HfO4Si [Cmmm, orthorhombic]; PBE; frequency of the lowest Γ-point optical mode (negative values denote imaginary frequencies) 140.1 1/cm
GeO6Si2 [C2, monoclinic], -2% axial strain in the [001] direction; PBE; frequency of the lowest Γ-point optical mode (negative values denote imaginary frequencies) 114.5 1/cm
BN [F-43m], +1% biaxial strain in the (001) plane; GFN1-xTB (tight binding); frequency of the lowest Γ-point optical mode (negative values denote imaginary frequencies) 986.7 1/cm
I2Sn, two-dimensional crystal; PET-MAD-S 1.6 (machine-learned potential); frequency of the lowest Γ-point optical mode (negative values denote imaginary frequencies) 57.03 1/cm
CNb2 [P-3m1, trigonal], (0001) in-plane biaxial strain of +0.5%; r2SCAN; frequency of the lowest Γ-point optical mode (negative values denote imaginary frequencies) 153.0 1/cm
Ca3P4 [Fdd2]; PBE; frequency of the lowest Γ-point optical mode (negative values denote imaginary frequencies) 99.29 1/cm
CoMgO2 [P3m1, trigonal]; SevenNet-0 (machine-learned potential); frequency of the lowest Γ-point optical mode (negative values denote imaginary frequencies) 116.7 1/cm
TiNiSi [F-43m]; PBEsol; frequency of the lowest Γ-point optical mode (negative values denote imaginary frequencies) 306.4 1/cm; birefringence n∥ − n⊥ relative to the optic axis 0.000
AsAl2BN4 [Cm]; PBE+D3(BJ); frequency of the lowest Γ-point optical mode (negative values denote imaginary frequencies) 96.57 1/cm
Cd4HgS3Se2 [R3m, rhombohedral]; MACE-MPA-0 (machine-learned potential); frequency of the lowest Γ-point optical mode (negative values denote imaginary frequencies) 19.87 1/cm
lonsdaleite (C) [P6_3/mmc, hexagonal]; PBE; frequency of the lowest Γ-point optical mode (negative values denote imaginary frequencies) 526.9 1/cm
cubic HfO3Sr; PBEsol (remark: doubtful); frequency of the lowest Γ-point optical mode (negative values denote imaginary frequencies) -33.20 1/cm
O2PbSeZr [P4/mmm, tetragonal], at 2.5 GPa; MACE-MPA-0 (machine-learned potential); frequency of the lowest Γ-point optical mode (negative values denote imaginary frequencies) -144.9 1/cm
AlAsGaSb [P3m1, trigonal], -0.8% axial strain in the [0001] direction; PBE; frequency of the lowest Γ-point optical mode (negative values denote imaginary frequencies) 49.36 1/cm
Mg2CdZn3O6 [R3], +2.4% uniaxial strain along [0001]; PET-OMat-S (machine-learned potential); frequency of the lowest Γ-point optical mode (negative values denote imaginary frequencies) 82.98 1/cm
cubic antiperovskite Ca3NP; LDA; frequency of the lowest Γ-point optical mode (negative values denote imaginary frequencies) 102.8 1/cm